DFT results

## cubic diamond (carbon), Cd at a substitutional site, charge -1, spin 1/2, about C3v symmetry, nucleus: C with 4 C at 1.49 to 1.56 Å, 1.49 Å from the atom with the most spin, mean of 3 alike
HSE06 results
principal ¹³C hyperfine value (smallest in size): -17.8 MHz
principal ¹³C hyperfine value (middle in size): -19.9 MHz
principal ¹³C hyperfine value (largest in size): -21.7 MHz
core-polarization part of the isotropic ¹³C hyperfine coupling: 1.65 MHz

## 4H-silicon carbide, substitutional Al impurity at the Si site paired with a substitutional Be impurity at the Si site, 4H polytype, charge -1, spin 1, on the hexagonal site of Si and the hexagonal site of Si, about C1 symmetry, nucleus: C with 2 Si at 1.84 to 1.85 Å, 1 Be at 1.85 Å and 1 Al at 2.00 Å, 3.2 Å from the atom with the most spin
HSE06 results
remark: the ground state is unsure
principal ¹³C hyperfine value (smallest in size): 1.33 MHz
principal ¹³C hyperfine value (middle in size): 8.12 MHz
principal ¹³C hyperfine value (largest in size): 59.1 MHz
core-polarization part of the isotropic ¹³C hyperfine coupling: -24.5 MHz

## h-boron nitride in P6₃/mmc, substitutional C impurity at the B site paired with a N-on-B antisite, at the measured lattice, charge 0, spin 1/2, about C1 symmetry, nucleus: C with 3 N at 1.28 to 1.42 Å, part of the defect, 2.89 Å from the atom with the most spin
HSE06 results
principal ¹³C hyperfine value (smallest in size): 0.10 MHz
principal ¹³C hyperfine value (middle in size): 1.69 MHz
principal ¹³C hyperfine value (largest in size): 11.7 MHz
core-polarization part of the isotropic ¹³C hyperfine coupling: -4.38 MHz